DFT results

(11-20)-oriented Sc2GeN surface in P63/mmc, #194, 8.0 Å film | GGA-PBEsol | surface formation energy: 1.75 J/m^2